According to PBEsol, AgInSn2 (space group P4/mmm) (shear strain of +2.25% between the [100] and [001] directions) (remark: without LO-TO splitting) has a top zone-centre optical mode of 113 1/cm.